Simulation summary

Compound, Space group, Method, Volume [Å³ per atom]
orthorhombic Ni₅PdP₂, Immm, r²SCAN, 12